Calculations on cobalt replacing titanium in anatase O2Ti (I41/amd, #141) (charge +2, spin 3/2, about C1 symmetry, nucleus: Ti with 6 O at 1.86 to 2.32 Å, 3.13 Å from the atom with the most spin) with HSE06 (remark: not checked against measurements; a lower, rearranged state exists) yield a CQ(⁴⁷Ti) of 29.9 MHz and an asymmetry of the EFG tensor of 0.58.